Computed values

Formula	Space group	Functional	Remark	Ratio of bulk modulus to shear modulus	Speed of sound (longitudinal) [km s⁻¹]	Speed of sound (transverse waves) [km s⁻¹]	Average acoustic velocity [km s⁻¹]	Debye temperature θD [K]	Minimum lattice thermal conductivity [W/m-K]	experiment
Ni5HfSc4	P4/mmm	r²SCAN	metallic, and in good metals electrons carry most of the heat	2.39	5.26	2.72	3.05	363	0.95	-
CaRhF6	R-3	r²SCAN	-	1.19	3.10	1.95	2.14	261	0.65	-
C10H12O14Y2	P-1	r²SCAN+rVV10	-	1.86	4.21	2.36	2.62	368	1.1	-
Ag2La2GeSi	P-6m2	r²SCAN	metallic, and in good metals electrons carry most of the heat	1.79	4.45	2.52	2.80	289	0.64	-
GaMg3Ca4	P4/mmm	r²SCAN	metallic, and in good metals electrons carry most of the heat	1.73	4.93	2.82	3.13	302	0.62	-
Ta2Hf2C3	C2/m	r²SCAN	metallic, and in good metals electrons carry most of the heat	1.65	5.62	3.25	3.61	455	1.2	-
CrMo2B2	P4/mbm	r²SCAN	metallic, and in good metals electrons carry most of the heat	1.46	8.17	4.89	5.41	734	2.1	-
AlInZn2La	I-4m2	r²SCAN	metallic, and in good metals electrons carry most of the heat	1.51	4.68	2.78	3.07	331	0.74	-
Pd2BaF11	I4/mcm	r²SCAN	-	2.81	3.86	1.89	2.13	249	0.65	-
FeSrNaF6	P212121	r²SCAN+U	-	2.31	4.31	2.25	2.52	309	0.83	-
Y4Te4O26S4	P-1	r²SCAN	-	1.12	3.64	2.32	2.55	307	0.75	-
Cu2Pt	I41/amd	r²SCAN	metallic, and in good metals electrons carry most of the heat	3.25	4.48	2.09	2.36	299	0.88	-
Au2Ca3Ba	C2/m	r²SCAN	metallic, and in good metals electrons carry most of the heat	2.32	2.61	1.37	1.53	141	0.28	-
SnPdNiMg	F-43m	r²SCAN	metallic, and in good metals electrons carry most of the heat	2.97	4.73	2.28	2.56	306	0.83	-
Fe2SrBa2O6	I4/mmm	r²SCAN+U	-	2.06	5.60	3.04	3.39	411	1.1	-
1T-TiS2	-	r²SCAN+rVV10	-	1.37	5.10	3.10	3.42	380	0.87	Debye temperature 234 K (calorimetric, from T^3 term, counting one atom per mole, low-temperature heat capacity)
Fe3Ca2O8	P-1	r²SCAN+U	-	2.50	6.83	3.49	3.91	511	1.5	-
SnCuF6	P-1	r²SCAN	-	1.21	3.52	2.21	2.43	307	0.79	-
AuRb3Ge4	Pmmn	r²SCAN	-	1.98	2.70	1.49	1.66	153	0.31	-
Y4Sb2AsS	P2/m	r²SCAN+rVV10	metallic, and in good metals electrons carry most of the heat	1.54	5.04	2.97	3.29	331	0.70	-
Ba2ScInS5	Cmc21	r²SCAN+rVV10	-	1.73	4.44	2.53	2.81	284	0.61	-
Ba4P2O	I4/mmm	r²SCAN+rVV10	-	1.93	4.07	2.25	2.51	237	0.48	-
NbTiSi	Pnma	r²SCAN	metallic, and in good metals electrons carry most of the heat	1.97	6.86	3.77	4.21	494	1.2	-
PdCuCl4	P-1	r²SCAN+rVV10	-	2.17	2.87	1.53	1.71	182	0.42	-
Cr3Nb2B4	P21/c	r²SCAN	metallic, and in good metals electrons carry most of the heat	1.36	9.03	5.50	6.08	842	2.4	-
Fe4Co3	R-3m	r²SCAN	metallic, and in good metals electrons carry most of the heat	1.78	6.46	3.66	4.07	539	1.5	-
RhMn3Ti4	Pmmm	r²SCAN	metallic, and in good metals electrons carry most of the heat	1.85	5.66	3.17	3.53	439	1.2	-
PdCoAg2F6	P-1	r²SCAN+U	-	3.51	3.50	1.59	1.79	226	0.66	-
GaIn2La3	P-3m1	r²SCAN	metallic, and in good metals electrons carry most of the heat	2.23	3.55	1.88	2.10	202	0.42	-
Ga2Gd	P6/mmm	r²SCAN	metallic, and in good metals electrons carry most of the heat	1.27	4.61	2.86	3.15	339	0.75	-
InSc2O	Cmcm	r²SCAN	metallic, and in good metals electrons carry most of the heat	2.18	5.52	2.95	3.29	378	0.94	-
Pb3Tl5Br12	P-62m	r²SCAN+rVV10	metallic, and in good metals electrons carry most of the heat	3.11	1.92	0.91	1.02	94	0.20	-